TaCrSr2O6 (#225) by r²SCAN+U → spontaneous magnetization 0.00 T
antiperovskite Mn3ZnN (Pm-3m) by DFT (r2SCAN) (remark: the magnetic order is undecided) → spontaneous magnetization 0.00 T, spin polarization ratio at the Fermi energy (absolute value) 0.00 %, ferromagnetic stabilization energy relative to the lowest competing magnetic order -1 meV per magnetic atom